First-principles data

KBiSTe (P21/m)
functional: PET-OMAD-S+D3(BJ) (machine-learned potential)
configurational energy relative to the ordered R3m structure containing 33% unlike pairs: 3.542 meV atom⁻¹

KBiSSe (#8)
functional: r²SCAN
configurational energy relative to the ordered R3m structure containing 33% unlike pairs: 4.036 meV atom⁻¹